Calculated properties

crystal; theory; remark; result
GaSi on amorphous ZrO2; r2SCAN meta-GGA; a learned potential made the glass; "work function of the metal surface exposed by separating the interface 4.39 eV; work of adhesion Wad for rigid separation 1.52 J/m^2"
Pt(110)/HfSiO4(101) Schottky contact, fit 2; r2SCAN+rVV10 with HSE06 band edges; this method failed a lab check: a barrier's change between two metals on one substrate; "Schottky barrier to the conduction band 4.45 eV; Schottky barrier to the valence band 2.84 eV"
Ni3Sn4(20-1)/PtS2(0001) Schottky contact; r2SCAN+rVV10 with HSE06 band edges; this method failed a lab check: a barrier's change between two metals on one substrate; "Schottky barrier to the conduction band 0.536 eV; Schottky barrier to the valence band 0.664 eV"
Ba3In2O6(001) deposited on Sb2Te2Se(0001); r2SCAN+rVV10; -; "work of separation 0.338 J/m^2; minimum atom–atom distance between film and substrate 3.09 Å; dipole potential step across the interface -0.711 eV"
HoRh(110) deposited on hexagonal CdS(11-20); r2SCAN+rVV10; -; "minimum atom–atom distance between film and substrate 2.45 Å; dipole potential step across the interface -0.491 eV"
P-3m1 SrZn2As2(10-11) on I4/mmm Ba4Sb2O(101); r2SCAN+rVV10; -; "work of separation 0.750 J/m^2; minimum atom–atom distance between film and substrate 1.97 Å; dipole potential step across the interface 1.78 eV"
KHoS2(10-14) deposited on trigonal SiO2(10-10); r2SCAN+rVV10; -; "minimum atom–atom distance between film and substrate 2.05 Å; dipole potential step across the interface -2.09 eV"
MgAu(111)/Ag2ZnSnS4(001) Schottky contact; r2SCAN+rVV10 with HSE06 band edges; this method failed a lab check: a barrier's change between two metals on one substrate; "Schottky barrier to the conduction band 0.0390 eV; Schottky barrier to the valence band 1.29 eV"
TiGa3(001)/Ba2SnO4(001) Schottky contact; r2SCAN+rVV10 with HSE06 band edges; this method failed a lab check: a barrier's change between two metals on one substrate; "Schottky barrier to the conduction band 0.664 eV; Schottky barrier to the valence band 3.76 eV"
Si(100) covered by LaAsTe(001), fit 3; r2SCAN+rVV10 with HSE06 band edges; -; "VBM of LaAsTe relative to Si 0.328 eV; CBM of LaAsTe relative to Si -0.333 eV"
P63/mmc Ti2AlC(0001) on Fd-3m ZnGa2O4(111); r2SCAN+rVV10 with HSE06 band edges; this method failed a lab check: a barrier's change between two metals on one substrate; "Schottky barrier to the conduction band -0.175 eV; Schottky barrier to the valence band 4.59 eV"
Nb3B4(001) deposited on ferroelectric orthorhombic HfO2(100); r2SCAN+rVV10; -; "minimum atom–atom distance between film and substrate 2.04 Å; dipole potential step across the interface -0.319 eV"